We ran HSE06 on r²SCAN geometries on a Ga atom (bonded to 4 O at 1.81 to 1.86 Å) in non-crystalline In-Ga oxide of metal composition In:Ga = 1:1 (quenched, defect-free, sample ID 8) (remark: such values missed their lab check; a learned potential made the glass) and found that its ⁷¹Ga quadrupole coupling C_Q (eQV_zz/h) is 16.9 MHz. When a Ga atom (bonded to 5 O; to 4 O without the defect; 3.35 Å from the defect) at an O vacancy holding two H (charge 0; as two H on metals; the missing O was bonded to 1 Ga and 3 Zn; nearest metals Zn at 1.7 Å, Zn at 2.0 Å, Ga at 2.3 Å, Zn at 2.9 Å and Ga at 3.2 Å) in a-In–Ga–Zn–O with cation ratio In:Ga:Zn = 1:3:2 is calculated with HSE06 on r²SCAN geometries (remark: such values missed their lab check; a learned potential made the glass), the ⁷¹Ga quadrupole coupling C_Q (eQV_zz/h) is 21.9 MHz. When a Ga atom (bonded to 5 O; 3.27 Å from the defect) at an O vacancy holding one H (charge +1; as H on metal; the missing O was bonded to 1 Ga and 3 Zn; nearest metals Zn at 2.0 Å, Zn at 2.0 Å, Ga at 2.1 Å, Zn at 2.1 Å and Ga at 3.2 Å) in non-crystalline Ga-Zn oxide of metal composition Ga:Zn = 1:1 is calculated with r²SCAN (remark: such values missed their lab check; a learned potential made the glass), the ⁷¹Ga quadrupole coupling C_Q (eQV_zz/h) is -24.1 MHz and the η (EFG) is 0.28. We ran r²SCAN on a Ga atom (neighbours O at 1.85, 1.86 and 1.94 Å; H at 1.49 Å; nearest metal Ga at 2.91 Å; 1.49 Å from the defect) at interstitial H (charge -1; as H on metal; nearest metals Ga at 1.5 Å, Ga at 2.5 Å, Ga at 2.8 Å, Ga at 3.2 Å and Ga at 3.4 Å) in amorphous Ga₂O₃ (remark: such values missed their lab check; a learned potential made the glass; usually not the lowest form at this charge) and found that its ⁷¹Ga quadrupole coupling C_Q (eQV_zz/h) is -46.3 MHz and its η (EFG) is 0.10.